According to r2SCAN, a Zn atom (bonded to 3 O; 2.83 Å from the defect) at an O vacancy (charge +2; the missing O was bonded to 1 In and 2 Zn; nearest metals In at 2.3 Å, Zn at 2.5 Å, Zn at 2.8 Å, Ga at 3.2 Å and Ga at 3.4 Å) in reduced-density amorphous InGaZnO₄ (ρ = 4.75 g cm⁻³) (remark: such values missed their lab check; a learned potential made the glass; the sign means little, as η is near 1) has a ⁶⁷Zn quadrupole coupling constant (C_Q) of 44.9 MHz and a η (EFG) of 0.93.